Q: What does DFT-PBEsol give for Ag1 La1 Mg1 [No. 189]?
A: The calculated band gap is 0.00 eV.